Simulation summary

Compound	Symmetry	Method	Theoretical min. direct gap [eV]
orthorhombic K₂PtS₂	Cmc2₁, orthorhombic	DD-r2SCANH	3.472